DFT results

1. Cu2ZnIn2Se3S2 (Cm): DFT-LDA (remark: doubtful: it includes the strain energy of another functional's geometry) mixing enthalpy with respect to Cm Cu2ZnIn2S5 and Cm Cu2ZnIn2Se5 1.734 meV/atom